[HSE06] near-interface V_O, SiO2 on the polar faces of GaN, 1.2 Å into the amorphous SiO2 from interface 1, the Ga face, (0001), of GaN against SiO2, total charge +1, reaction: H in the O vacancy → the vacancy + H on a nearby anion (remark: one path at one site in one model; the products have a lower arrangement; not checked against measurements): reverse barrier = 1.50 eV, reaction energy (final less initial state) = 0.95 eV
[HSE06-D3(BJ)//r2SCAN+rVV10] LaF3 (0001) surface, ligand transfer F* + Si(CH3)4 → CH3* + SiF(CH3)3, which hands CH3 to a top La atom (originally bonded to 9 F), simulation cell with a 1.33 nm² cross-section parallel to the surface (remark: r2SCAN+rVV10 missed its lab check on barriers; other bonds change too): reverse barrier (from the adsorbed products) = 0.35 eV
[r2SCAN] O vacancy near the interface of amorphous Al2O3 on the (001) surface of bixbyite In2O3, 7.2 Å into the bixbyite In2O3 from interface 2, total charge 0, reaction: the O vacancy + H2 → 2 H on its cations (remark: one path at one site in one model; an end point may not be fully relaxed; not checked against measurements): reverse barrier = 1.30 eV
[HSE06-D3(BJ)//r2SCAN+rVV10 with a CCSD(T) cluster correction] F/Ge(111), reaction H2(g) + F* → H* + HF(g) (exchange with a surface group; the two bonds swap partners) at a surface Ge atom, cell cross-section 1.25 nm² parallel to the surface (remark: not checked against measurements; a state may be no true minimum): reverse barrier (from the adsorbed products) = 2.08 eV
[HSE06] Si dangling bond with three Si back-bonds in the near-interface region of Si(001) covered by HfO2, 0.6 Å into the Si from interface 1, the upper (001) face of Si against HfO2, total charge 0, reaction: Si-H → bare Si + H in a nearby bond (remark: one path at one site in one model; the products have a lower arrangement; this method missed its lab check): reverse barrier = 0.57 eV, reaction energy (final less initial state) = 1.83 eV
[r2SCAN+rVV10] a Ge dangling bond (backed by two Ge and one O) near the interface of GeO2 on Ge(001), 0.9 Å into the Ge from interface 1, total charge 0, reaction: Ge-H + H2O → Ge-OH + H2 (remark: one path at one site in one model; an end point may not be fully relaxed; more than one step, with one saddle converged; the products have a lower arrangement; not checked against measurements): reverse barrier = 0.50 eV
[HSE06-D3(BJ)//r2SCAN+rVV10 with a CCSD(T) cluster correction] amorphous SiO2 with an areal fluorine density of 4.1 atoms/nm², etch step (*O)SiF3 + HF(g) + NH3(g) → *OH + NH3(g) + SiF4(g) (HF breaking the last Si-O back bond, with NH3 as the proton's relay; once the site has reacted with 1 HF), reacting Si initially has nearest neighbors F at 1.56, 1.57 and 1.57 Å and O at 1.61 Å and loses its bond to the one at 1.61 Å, 1.45 nm² cell (remark: r2SCAN+rVV10 missed its lab check on barriers; a barrierless path may exist; a higher saddle may lie on the way; one patch of a glass that a learned potential made; one site of one small amorphous model; the saddle covers only a later part of the step; the saddle covers only part of the step; the surface is metastable, as it has a lower form): reverse barrier (from the adsorbed products) = 0.23 eV
[HSE06-D3(BJ)//r2SCAN+rVV10] H/Si(111) at a coverage of one H on every top-layer Si atom, etch step (*Si)3SiH + I(g) → (*Si)3Si• + HI(g) (I• taking H), computational cell spanning 1.15 nm² in the surface plane (remark: this method missed its lab check on barriers; semilocal DFT tends to lower or remove radicals' barriers; the product is barely a minimum; the saddle may be that of another motion): reverse barrier (from the adsorbed products) = 0.03 eV
[ωB97M-V//r2SCAN+rVV10] hydroxylated tetragonal SrTiO3(001), SrO-ended, with 3.3 OH that bridge two Sr and 3.3 lattice OH per nm², etch step *Sr + *OH + HF(g) + H2O(g) → *Sr-F + H2O(g) + H2O(g) (HF turning OH into H2O, with H2O as the proton's relay, with its F going to Sr), simulation cell with a 1.21 nm² cross-section parallel to the surface (remark: not checked against measurements; a higher saddle may lie on the way; the saddle covers only a later part of the step; the saddle covers only part of the step; the saddle may be that of another motion; the surface is metastable, as it has a lower form): reverse barrier (from the adsorbed products) = 0.06 eV
[rev-vdW-DF2//r2SCAN+rVV10] otherwise clean Si(001)-2×1 in which one P atom sits in the nearest like top site that has no bond to the site, reaction SiH2Cl* → SiH2* + Cl* (decomposition of an adsorbed fragment; the group's Cl moves to a surface Si atom that is three or more bonds from its site, and its Si atom bonds to a surface Si atom that is two bonds from its site) at the two atoms of one dimer (Si-SiH2Cl and Si-Cl), cell cross-section 2.36 nm² parallel to the surface (remark: r2SCAN+rVV10 missed its lab check on barriers; a state with two lone dangling bonds may have a lower, spin-polarized form; its electronic state is in doubt): reverse barrier = 0.89 eV
[HSE06] two-Si-backed N dangling-bond trap near the Si3N4-on-Si(001) interface, 3.3 Å into the amorphous Si3N4 from interface 1, total charge 0, reaction: N• + H2 → N-H + H (remark: one path at one site in one model; the bonds that change differ from those named; an end point may not be fully relaxed; more than one step, with one saddle converged; the path dips below its end; not checked against measurements): reverse barrier = 0.43 eV
[HSE06-D3(BJ)//r2SCAN+rVV10] 2×1-reconstructed Si(001), otherwise H-terminated, reaction PH2* + H* → PH* + H2(g) (elimination from an adsorbed fragment; the group's H leaves with the other site's H) at the two atoms of one dimer (Ge-PH2 and Ge-H), cell cross-section 2.36 nm² parallel to the surface (remark: not checked against measurements; a spin crossing wasn't calculated; the path's product lies well above the lowest): reverse barrier (from the adsorbed products) = 0.07 eV
[r2SCAN] C DB (C3≡C•, central C on a top-layer Si site) near the SiO2/4H-SiC interface (polar faces, model 4), 0.9 Å into the 4H-SiC from interface 1, the Si face, (0001), of 4H-SiC against SiO2, total charge +1, reaction: C-H + H on an anion → bare C + H2 (remark: one path at one site in one model; the same calculation in HSE06 missed its lab check): reverse barrier = 0.99 eV
[ωB97M-V//r2SCAN+rVV10 with a CCSD(T) cluster correction] β-phase Si3N4(0001) with mixed surface termination, 6.0 NH2 plus 6.0 NH per nm², etch step (*N)2(*NH)Si(NH2) + HF(g) → (*N)2(*NH)SiF + NH3(g) (HF replacing NH2, with a neighbouring group of the surface as the proton's relay), simulation cell with a 1.50 nm² cross-section parallel to the surface (remark: r2SCAN+rVV10 missed its lab check on barriers; a higher saddle may lie on the way; the saddle covers only a later part of the step; the saddle covers only part of the step): reverse barrier (from the adsorbed products) = 2.38 eV
[rev-vdW-DF2//r2SCAN+rVV10] (100) face of MgO with no preadsorbed species, etch step *OH + *OH → *O + H2O(g) (H2O forming from OH and a neighbouring OH; once the site has reacted with 2 HCl), computational cell spanning 1.41 nm² in the surface plane (remark: not checked against measurements; a higher saddle may lie on the way; the initial surface may have a lower form; the saddle covers only a later part of the step; the saddle covers only part of the step): reverse barrier (from the adsorbed products) = 0.40 eV
[HSE06-D3(BJ)//r2SCAN+rVV10] pseudomorphic Si0.75Ge0.25(001)-2×1 on the Si lattice (−1.0% strain), with co-adsorbed H on sites surrounding the reaction site, reaction Ge2H6(g) → GeH3* + GeH3* (dissociative adsorption) at the two atoms of one dimer (bare Ge and bare Ge), cell cross-section 2.36 nm² parallel to the surface (remark: r2SCAN+rVV10 missed its lab check on barriers; one random arrangement of the alloy; other bonds change too; the product isn't quite the equation's): reverse barrier = 1.12 eV